DFT results

La2YNi2B2N3(1 0 0) (#139), 3.6 Å thick by DFT (PBEsol) => vacuum work function 2.77 eV
ZrNi5B2 (Immm), (100) surface, 8.4 Å film by vdW-DF3-opt2 => vacuum work function 4.73 eV
WTi2O6, (10-10) film, around 13 Å in thickness, indices relative to the ordered structure's axes, outermost Ti exchanged for Mo by hybrid DFT (HSE06) (remark: doubtful) => vacuum work function 3.14 eV
Ti4CO(1 1 0) (#109), 4.9 Å thick by DFT (LDA) => vacuum work function 2.83 eV